crystal & case & functional & remark & result \\
\hline
clean monoclinic WO$_3$(001) & ordered monolayer of the phosphonic acid C6H2F5O3P (R-PO(OH)2 → RPO3H* + H*, R = pentafluorophenyl, H* on a surface anion), packing density 1.84 molecules/nm², 1 per supercell & rev-vdW-DF2 & this kind of calculation missed its lab check; such changes were mostly too negative; protons moved, so the layer isn't quite the equation's product & coating-induced vacuum level shift without band bending -0.76 eV \\
bare β-Mo$_2$N-type tetragonal W$_2$N(001) & ordered monolayer of the amine C4H11N (R-NH2 → RNH2*, R = butyl), packing density 3.64 molecules/nm², 2 per supercell & r²SCAN+rVV10 on rev-vdW-DF2 geometries & this kind of calculation missed its lab check; such changes were mostly too negative & ΔWF upon coating -2.02 eV \\
bare TiN(100) & ordered monolayer of the thiol C8H18S (R-SH → RS* + ½ H2, R = octyl), 3.2 molecules per nm², 2 per cell & BEEF-vdW on rev-vdW-DF2 geometries & this kind of calculation missed its lab check; such changes were mostly too negative & ΔWF upon coating 0.92 eV \\
bare Nb(110) surface & ordered monolayer of the thiol C10H5F17S (R-SH → RS* + ½ H2, R = 1H,1H,2H,2H-perfluorodecyl), packing density 3.72 molecules/nm², 2 per supercell & rev-vdW-DF2 & this kind of calculation missed its lab check; such changes were mostly too negative & ΔWF upon coating 0.14 eV \\
bare SnO$_2$(110) in the rutile structure & ordered monolayer of the carboxylic acid C12H24O3 (R-COOH → RCOO* + H*, R = 11-hydroxyundecyl, H* on a surface anion), packing density 3.11 molecules/nm², 2 per supercell & rev-vdW-DF2 & this kind of calculation missed its lab check; sensitive to the slab's thickness; such changes were mostly too negative & coating-induced vacuum level shift without band bending -2.51 eV \\
pristine (101) face of TiO$_2$ in the anatase structure & ordered monolayer of the sulfonic acid C10H5F17O3S (R-SO3H → RSO3* + H*, R = 1H,1H,2H,2H-perfluorodecyl, H* on a surface anion), packing density 2.58 molecules/nm², 1 per supercell & optB88-vdW on rev-vdW-DF2 geometries & this kind of calculation missed its lab check; such changes were mostly too negative & coating-induced vacuum level shift without band bending 0.06 eV \\
bare Au(111) surface & ordered monolayer of the thiol C6H5F9S (R-SH → RS* + ½ H2, R = 1H,1H,2H,2H-perfluorohexyl), packing density 2.75 molecules/nm², 1 per supercell & rev-vdW-DF2 & this kind of calculation missed its lab check; without the metal adatoms that real thiolates bind; such changes were mostly too negative; without the herringbone reconstruction & ΔWF upon coating -0.31 eV \\
bare GeO$_2$(110) in the rutile structure & ordered monolayer of the amine C18H39N (R-NH2 → RNH2*, R = octadecyl), packing density 4.2 molecules/nm², 3 per supercell & rev-vdW-DF2 & this kind of calculation missed its lab check; sensitive to the slab's thickness; such changes were mostly too negative; not every molecule is bonded to the surface & coating-induced vacuum level shift without band bending -2.98 eV \\
bare Ni(111) & ordered monolayer of the phosphonic acid C12H11O3P (R-PO(OH)2 → RPO3H* + ½ H2, R = biphenyl-4-yl), 3.85 molecules per nm², 2 per cell & rev-vdW-DF2 & this kind of calculation missed its lab check; such changes were mostly too negative & ΔWF upon coating -2.00 eV \\
4H-SiC(0001), with one OH on each top Si atom & ordered monolayer of the silanetriol C10H7F17O3Si (O-H* + R-Si(OH)3 → O-Si(OH)2R* + H2O, R = 1H,1H,2H,2H-perfluorodecyl), 3.49 molecules per nm², 2 per cell & optB88-vdW on rev-vdW-DF2 geometries & this kind of calculation missed its lab check; on the hexagonally stacked one of this polytype's two terraces; such changes were mostly too negative; the silanes aren't cross-linked; the uncoated slab has two close forms, which differ in work function & coating-induced vacuum level shift without band bending 0.91 eV \\
bare Pt(111) surface & ordered monolayer of the carboxylic acid C13H26O2 (R-COOH → RCOO* + ½ H2, R = dodecyl), packing density 4.28 molecules/nm², 2 per supercell & r²SCAN+rVV10 on rev-vdW-DF2 geometries & this kind of calculation missed its lab check; such changes were mostly too negative & ΔWF upon coating -2.07 eV \\
α-Al$_2$O$_3$(0001) (hydroxylated, 15.3 μ-OH/nm²) & ordered monolayer of the silanetriol C11H24O3Si (O-H* + R-Si(OH)3 → O-Si(OH)2R* + H2O, R = undec-10-enyl), packing density 5.11 molecules/nm², 1 per supercell & optB88-vdW on rev-vdW-DF2 geometries & this kind of calculation missed its lab check; such changes were mostly too negative; the silanes aren't cross-linked & coating-induced vacuum level shift without band bending 1.41 eV \\
clean AlN(10$\bar{1}$0) surface & ordered monolayer of the carboxylic acid C7H6O2 (R-COOH → RCOO* + H*, R = phenyl, H* on a surface anion), packing density 3.24 molecules/nm², 1 per supercell & optB88-vdW on rev-vdW-DF2 geometries & this kind of calculation missed its lab check; such changes were mostly too negative & coating-induced vacuum level shift without band bending -1.77 eV \\
bare MgO(100) & ordered monolayer of the alcohol C10H5F17O (R-OH → RO* + H*, R = 1H,1H,2H,2H-perfluorodecyl, H* on a surface anion), 3.79 molecules per nm², 2 per cell & r²SCAN+rVV10 on rev-vdW-DF2 geometries & this kind of calculation missed its lab check; such changes were mostly too negative; protons moved, so the layer isn't quite the equation's product & coating-induced vacuum level shift without band bending 1.26 eV \\
bare Al(111) surface & ordered monolayer of the phosphonic acid C18H39O3P (R-PO(OH)2 → RPO3* + H2, R = octadecyl), packing density 3.63 molecules/nm², 1 per supercell & optB88-vdW on rev-vdW-DF2 geometries & this kind of calculation missed its lab check; such changes were mostly too negative; noisy by about 0.05 eV; a thicker slab binds a little more weakly & ΔWF upon coating -1.10 eV \\
H/Ge(100)-(2×1) (1 H on each dimer atom) & ordered monolayer of the alkene C13H24 (Ge-H* + R-CH=CH2 → Ge-CH2CH2R*, R = undec-10-enyl), packing density 3.13 molecules/nm², 1 per supercell & BEEF-vdW on rev-vdW-DF2 geometries & this kind of calculation missed its lab check; such changes were mostly too negative & coating-induced vacuum level shift without band bending -0.54 eV \\
adsorbate-free hexagonal-phase La$_2$O$_3$(0001) & ordered monolayer of the thiol C8H18S (R-SH → RS* + H*, R = octyl, H* on a surface anion), packing density 4.99 molecules/nm², 2 per supercell & optB88-vdW on rev-vdW-DF2 geometries & this kind of calculation missed its lab check; such changes were mostly too negative; includes a rearrangement of the surface & coating-induced vacuum level shift without band bending -0.23 eV \\
bare CoSi2(111), ending in a Si-Co-Si trilayer & ordered monolayer of the phosphonic acid C6H7O3P (R-PO(OH)2 → RPO3H* + ½ H2, R = phenyl), packing density 3.28 molecules/nm², 2 per supercell & rev-vdW-DF2 & this kind of calculation missed its lab check; such changes were mostly too negative; a proton has passed between the heads, so the equation gives their average form & ΔWF upon coating -1.57 eV \\
bare Co(0001) surface & ordered monolayer of the carboxylic acid C13H23F3O2 (R-COOH → RCOO* + ½ H2, R = 12,12,12-trifluorododecyl), packing density 3.17 molecules/nm², 1 per supercell & rev-vdW-DF2 & this kind of calculation missed its lab check; such changes were mostly too negative & ΔWF upon coating -0.61 eV \\
bare Rh(111) surface & ordered monolayer of the carboxylic acid C7HF5O2 (R-COOH → RCOO* + ½ H2, R = pentafluorophenyl), packing density 3.22 molecules/nm², 2 per supercell & BEEF-vdW on rev-vdW-DF2 geometries & this kind of calculation missed its lab check; such changes were mostly too negative & ΔWF upon coating 0.19 eV \\
clean TiC(100) surface & ordered monolayer of the phosphonic acid C4H11O3P (R-PO(OH)2 → RPO3H* + ½ H2, R = butyl), packing density 4.29 molecules/nm², 2 per supercell & r²SCAN+rVV10 on rev-vdW-DF2 geometries & this kind of calculation missed its lab check; such changes were mostly too negative & ΔWF upon coating -0.17 eV \\
bare Ag(111) & ordered monolayer of the carboxylic acid C8H8O2 (R-COOH → RCOO* + ½ H2, R = benzyl), 4.63 molecules per nm², 2 per cell & optB88-vdW on rev-vdW-DF2 geometries & this kind of calculation missed its lab check; such changes were mostly too negative; noisy by about 0.05 eV & ΔWF upon coating -0.16 eV \\
bare Cu(100) surface & ordered monolayer of the carboxylic acid C8H8O2 (R-COOH → RCOO* + ½ H2, R = benzyl), packing density 3.94 molecules/nm², 2 per supercell & BEEF-vdW on rev-vdW-DF2 geometries & this kind of calculation missed its lab check; such changes were mostly too negative & ΔWF upon coating -0.46 eV \\
bare RuAl(110) & ordered monolayer of the phosphonic acid C10H6F17O3P (R-PO(OH)2 → RPO3H* + ½ H2, R = 1H,1H,2H,2H-perfluorodecyl), 2.28 molecules per nm², 2 per cell & optB88-vdW on rev-vdW-DF2 geometries & this kind of calculation missed its lab check; r2SCAN+rVV10's magnetism here may be an artefact; such changes were mostly too negative; noisy by about 0.05 eV & ΔWF upon coating -1.35 eV \\